First-principles data

Sr2CdWO6 (space group P21/c) | r²SCAN | formation energy -2.63 eV/atom
SbSeBr (space group R3m) | r2SCAN+rVV10 | shear modulus 12 GPa | modulus of elasticity 30 GPa